{"compound": "HgZnSSe", "space_group": "R3m", "system": "-1.5% (0001) biaxial strain", "method": "DFT (PBEsol)", "lattice parameter a [Å]": 3.972, "c lattice constant [Å]": 20.52, "ρ [g/cm3]": 6.698, "mean nearest-neighbour distance [Å]": 2.426, "minimum first-shell distance around Hg [Å]": 2.494, "first-shell Hg bond distance (max.) [Å]": 2.610}
{"compound": "Ga3Al2N4P", "space_group": "R3m", "system": "under uniaxial strain of -1.2% in the [0001] direction", "method": "DFT (r2SCAN)", "lattice parameter a [Å]": 3.269, "c lattice constant [Å]": 40.26, "ρ [g/cm3]": 4.680, "mean nearest-neighbour distance [Å]": 1.948, "minimum first-shell distance around Ga [Å]": 1.931, "first-shell Ga bond distance (max.) [Å]": 1.987}